First-principles data

Formula; Symmetry; System; Method; Result; lab value
zinc oxide (ZnO); P6_3mc; temperature: 300; Boltzmann equation in PET-MAD, on a structure that the potential relaxed and DFT didn't; "mean lattice thermal conductivity at 300 K by the Boltzmann equation in a learned potential 54.14 W/(m K); lattice thermal conductivity in its best direction at 300 K by the Boltzmann equation in a learned potential 63.23 W/(m K); lattice thermal conductivity in its worst direction at 300 K by the Boltzmann equation in a learned potential 49.59 W/(m K); ratio of the best direction's lattice thermal conductivity to the worst's at 300 K by the Boltzmann equation in a learned potential 1.28; mean lattice thermal conductivity with one isotope of each element at 300 K by the Boltzmann equation in a learned potential 60.81 W/(m K); mean width of the phonons, as a share of their frequency, at 300 K by the Boltzmann equation in a learned potential 0.70 %"; ZnO (wurtzite, P63mc): thermal conductivity = 60 W/(m K) (300 K)
W3NbSn3LaO16; P1; -; r²SCAN; "density 6.37 g/cm³; energy above competing phases 51 meV/atom; cohesive energy 6.06 eV/atom"; -
rubidium thallium rhenium telluride (Rb3TlRe4Te10); R3; temperature: 300, mass of: Te, mass: 79.0; Boltzmann equation in r2SCAN+rVV10, with Te's mass set to 79; "mean lattice thermal conductivity at 300 K by the Boltzmann equation in r2SCAN, with one element's mass changed 0.21 W/(m K); lattice thermal conductivity in its best direction at 300 K by the Boltzmann equation in r2SCAN, with one element's mass changed 0.21 W/(m K); lattice thermal conductivity in its worst direction at 300 K by the Boltzmann equation in r2SCAN, with one element's mass changed 0.20 W/(m K); ratio of the best direction's lattice thermal conductivity to the worst's at 300 K by the Boltzmann equation in r2SCAN, with one element's mass changed 1.06; mean lattice thermal conductivity with one isotope of each element at 300 K by the Boltzmann equation in r2SCAN, with one element's mass changed 0.21 W/(m K); mean width of the phonons, as a share of their frequency, at 300 K by the Boltzmann equation in r2SCAN, with one element's mass changed 5.40 %"; -
BiCdBaCs2As; Pmc2_1; -; r2SCAN+rVV10; volume 37.4 Å³ per atom; -
lithium mercury indium telluride (LiHg2InTe4); I-4; temperature: 600, bands: hse06, carriers: holes, doping: 19; AMSET without the carriers' screening of phonons (r2SCAN's bands fitted to HSE06's, with spin-orbit coupling); "mobility of holes at 600 K by AMSET 18 cm²/(V s); mobility of holes at 600 K by AMSET along the second-best axis 18 cm²/(V s); share of polar phonons in the pure crystal's scattering of holes at 600 K 96 %; rate at which polar phonons scatter holes in the pure crystal at 600 K 167.0 per ps; mobility with 10¹⁹ holes per cm³ at 600 K by AMSET 17 cm²/(V s); conductivity with 10¹⁹ holes per cm³ at 600 K by AMSET 27 S/cm"; -
CuGe2BP4; I-42m; -; HSE06+D3; volume 16.3 Å³ per atom; -
magnesium scandium telluride (MgScTe2); Pmma; -; r²SCAN; "root-mean-square Fermi velocity 4.35 10⁵ m/s; plasma frequency along a 3.25 eV; plasma frequency along b 2.38 eV; plasma frequency along c 2.58 eV"; -
platinum telluride (PtTe3); Ia-3d; -; r2SCAN+rVV10; "density 9.35 g/cm³; energy above competing phases 60 meV/atom; cohesive energy 3.67 eV/atom; states at Fermi level 0.54 per eV per atom"; -
Sn3PtSe4S4; R-3m; -; r2SCAN+rVV10; "density 5.78 g/cm³; energy above competing phases 25 meV/atom; cohesive energy 3.77 eV/atom"; -
Tl2SiF6; P6_3mc; -; r2SCAN+rVV10; volume 15.4 Å³ per atom; -
Zn4PdO5; P2/m; -; r²SCAN; volume 11.9 Å³ per atom; -
titanium tantalum oxide (TiTaO4); Cmm2; -; GGA-PBEsol; calculated band gap 0.00 eV; -